Computed values

r2SCAN+rVV10 predicts that Ca1 P2 Sr2 in Ibam, no. 72 has a C44 of 21.2 GPa, a C55 of 20.8 GPa and a C66 of 21.4 GPa.